DFT results

* Cs₂MnFeC₆N₆ (I4/mmm), boron incorporated on the carbon sublattice, site fraction 1/12: rMS-RPBEl density of states N(E) averaged over approximately EF ± 0.4 eV 0.134 states/eV per atom, near-EF spin polarization -90.97 %, net spin magnetization integrated over the cell 3 Bohr magnetons, largest on-site spin moment 1.658 Bohr magnetons
* MgY₂Sn₉ (P4/mmm), lutetium incorporated on the yttrium sublattice, site fraction 1/4: HISS density of states N(E) averaged over approximately EF ± 0.4 eV 0.383 states/eV per atom